DFT results

Task: estimate the r²SCAN result for Th2TaVN6 (space group P21/c).
Answer: quadrupole coupling size (Ta) 562 MHz, highest NQR line (Ta) 114 MHz, field gradient Vzz (V) 1.60 ×10²¹ V/m², field gradient's asymmetry (V) 0.88, quadrupole coupling size (V) 2.01 MHz and highest NQR line (V) 0.394 MHz

Q: What does r²SCAN give for ZrNiAs (space group Pnma)?
A: The quadrupole coupling size (Ni) is 6.74 MHz, the highest NQR line (Ni) is 3.41 MHz, the field gradient Vzz (As) is 8.37 ×10²¹ V/m², the field gradient's asymmetry (As) is 0.20, the quadrupole coupling size (As) is 62.9 MHz and the highest NQR line (As) is 31.7 MHz.

Task: estimate the r²SCAN result for hexagonal manganese cobalt germanide MnCoGe (space group No. 189).
Answer: quadrupole coupling size (Ge) 49.2 MHz and highest NQR line (Ge) 8.19 MHz

Q: What does r²SCAN give for TaNbCo (space group Fmmm)?
A: The quadrupole coupling size (Nb) is 52.5 MHz, the highest NQR line (Nb) is 8.48 MHz, the field gradient Vzz (Co) is 0.81 ×10²¹ V/m², the field gradient's asymmetry (Co) is 0.72, the quadrupole coupling size (Co) is 8.24 MHz and the highest NQR line (Co) is 1.67 MHz.

Task: estimate the r²SCAN result for tetragonal intermetallic Fe5Ga2Al (space group No. 139).
Answer: quadrupole coupling size (Al) 5.50 MHz and highest NQR line (Al) 1.65 MHz

Q: What does r²SCAN give for hexagonal intermetallic HfAuZn (space group No. 187)?
A: The quadrupole coupling size (Zn) is 24.9 MHz and the highest NQR line (Zn) is 7.48 MHz.

Task: estimate the r²SCAN result for orthorhombic silver indium antimonide Ag14InSb (space group No. 38).
Answer: quadrupole coupling size (Sb) 35.6 MHz and highest NQR line (Sb) 9.77 MHz

Task: estimate the r²SCAN result for orthorhombic intermetallic NbV4Ga (space group No. 65).
Answer: quadrupole coupling size (Ga) 5.01 MHz and highest NQR line (Ga) 2.63 MHz